Relaxed structures from a DFT study of the gas-phase silylation AlCl3 + Si2Cl6 → Al(SiCl3)Cl2 + SiCl4

They can include metastable forms and fragments. Learned potentials proposed many of the starting structures.

The reactants' complex (1 Al, 9 Cl and 2 Si atoms, singlet), relaxed in ωB97X-D3(BJ):
12
pbc="F F F"
Al 0.411 2.556 0.242
Cl 0.211 3.448 2.116
Cl -1.309 1.707 -0.617
Cl 1.841 3.302 -1.08
Cl -2.548 -1.454 -1.392
Si -1.274 -1.729 0.146
Cl -1.109 -3.721 0.492
Cl -1.906 -0.827 1.837
Si 0.877 -0.997 -0.396
Cl 2.207 -2.48 -0.048
Cl 1.106 -0.298 -2.263
Cl 1.492 0.493 0.964
